Simulation summary

Task: estimate the r2SCAN with HSE06 band edges result for La on Ba's site in BaSiN2 in Cmce (remark: further charges may be stable).
Answer: unpaired electrons (charge +1) 0.00 and unpaired electrons (charge 0) 1

Task: estimate the r²SCAN result for the (211) surface of Ni6La6P17 in I-43m (outermost layer 2 P, subsurface La).
Answer: work function 3.71 eV

Q: What does r²SCAN give for the (111) surface of Cr2C in Pbcn (ending in Cr over Cr and Cr)?
A: The moment within spheres of topmost atoms (Cr) is 2.75 μB.

Q: What does r²SCAN give for a random alloy of Nb1.5Cr0.5AlC in P63/mmc?
A: The mean nearest neighbour distances (Nb–C) is 2.17 Å and the mean nearest neighbour distances (Cr–C) is 2.08 Å.

Q: What does r²SCAN give for the (0001) surface of Pd3B in P6322 (ending in 3 Pd over B)?
A: The work function is 4.76 eV.

Q: What does r2SCAN+rVV10 with HSE06 band edges give for the point defect Br_Se in 3R-MoSe2 (Wyckoff position 3a (0, 0, 0.42))?
A: The transition level above valence band (+1/0) is 1.19 eV and the transition level below conduction band (+1/0) is 0.22 eV.

Q: What does HSE06 give for the (001) surface of Ta2BaO6 in Pmma (outermost layer half a layer of O, subsurface O, from the bulk band edges)?
A: The electron affinity is 3.66 eV.

Q: What does r²SCAN give for the (0001) surface of Cr6C2N in P-31m (outermost layer half a layer of N, subsurface 2 Cr)?
A: The surface energy is 2.42 J/m².

Task: estimate the HSE06 result for the point defect Ge_Y in cubic Y2O3 in Ia-3 (remark: shallow levels aren't counted).
Answer: highest stable charge 1 e

Task: estimate the r2SCAN with HSE06 band edges result for the point defect Cl_O in triclinic WO3 in P-1 (crystallographic site 2i, (x, y, z) = (0.22, 0.03, 1.01)) (remark: further charges may be stable).
Answer: transition level above valence band (+1/0) 2.96 eV and transition level below conduction band (+1/0) 0.01 eV

Q: What does r2SCAN+rVV10 with HSE06 band edges give for the point defect O_F in C8H4F3N in P21/c (Wyckoff 4e, x = 0.44, y = 0.51, z = 0.36, equilibrated with the competing phases the compound would decompose into)?
A: The formation energy with Fermi level in mid gap is 1.59 eV.

Q: What does HSE06 give for F on O's site next to Si on Ge's site in rutile GeO2 in P42/mnm?
A: The net spin moment (charge +1) is 0 μB.